{"compound": "(001)-oriented orthorhombic Ho2Co2SnC surface", "space_group": "Immm, No. 71", "method": "DFT (r2SCAN)", "adsorption energy of H by r2SCAN [eV]": -1.11, "adsorption energy of CO by r2SCAN [eV]": -1.98, "adsorption energy of H less that of CO by r2SCAN [eV]": 0.87}
{"compound": "Sr13Ir2", "space_group": "P-1", "system": "(010) surface", "method": "DFT (r2SCAN)", "adsorption energy of H by r2SCAN [eV]": -0.73, "adsorption energy of CH3 by r2SCAN [eV]": 0.03, "adsorption energy of H less that of CH3 by r2SCAN [eV]": -0.76}
{"compound": "(110)-oriented tetragonal Ti3Re2Pt surface", "space_group": "P4/mmm, No. 123", "system": "slab: large", "method": "DFT (r2SCAN)", "adsorption energy of H by r2SCAN [eV]": -1.282}
{"compound": "(001)-oriented orthorhombic Rb2AgVTe4 surface", "space_group": "Fddd, No. 70", "method": "DFT (r2SCAN)", "adsorption energy of H by r2SCAN [eV]": 0.514}